Simulation summary

PdPtSi2 (P4mm), -0.5% [100] uniaxial strain | r²SCAN | atomic volume 14.3 Å3/atom
Sc8Ge2N2Se3S (C2/m) | PET-OMAD-S (machine-learned potential) | shear modulus (VRH average) 67.20 GPa | Hill-averaged Young's modulus 164.8 GPa | Poisson's ratio (Hill) 0.226 | polycrystalline longitudinal sound velocity 6.288 km/s | v_t (polycrystal) 3.741 km/s | Debye characteristic temperature from elastic data 476.5 K
Al2TaC2 (Immm), 4.5 GPa | r2SCAN+SOC | calculated band gap 0.00 eV
Sc3Cu4 (I4/mmm) | r²SCAN | net spin moment 0.15 μ_B/atom
HfZrTiSiS8 (I-4) | GGA-PBEsol (remark: doubtful) | effective mass of electrons 1.79 m_e
IrAl2 (Fm-3m) | r2SCAN-L | DOS within ~0.2 eV of E_F 0.423 states/eV per atom | ⟨v_F⟩ 8.431 10⁵ m/s
Hf2CN (P4/nmm) | GGA-PBEsol | DOS within ~0.4 eV of E_F 0.182 states/eV per atom | ΔE vs. Pmm2 order 12.44 meV atom⁻¹
GaSeS (P1) | GGA-PBEsol | lowest zone-centre optic mode frequency (negative when imaginary) 63.39 cm-1
SrPbSi (Pnma) | GGA-PBEsol | DOS within ~0.4 eV of E_F 0.537 states/eV per atom
disodium acetylide (NaC) (Fm-3m) | GGA-PBEsol | DOS within ~0.2 eV of E_F 1.077 states/eV per atom | ⟨v_F⟩ 3.528 10⁵ m/s | total-energy difference E − E_I41/acd 2341 meV atom⁻¹
Ba4Ta2O9 (P6_3/m), +1.2% [1-100] uniaxial strain | TASK | calculated band gap 5.44 eV
SiBi4Se7 (P-3m1) | SCAN0 | calculated band gap 1.49 eV